DFT results

Calculations on BaIn6Al2 intermetallic (space group P4/mmm) with PBEsol (remark: doubtful) yield a D(E) averaged from about 0.2 eV below to about 0.2 eV above EF of 0.577 states/eV per atom. Calculations on Co3CuAl4 intermetallic (space group P2/m) (+3.6% uniaxial deformation along [001], cell otherwise fixed) with LAK yield a D(E) averaged from about 0.2 eV below to about 0.2 eV above EF of 0.478 states/eV per atom.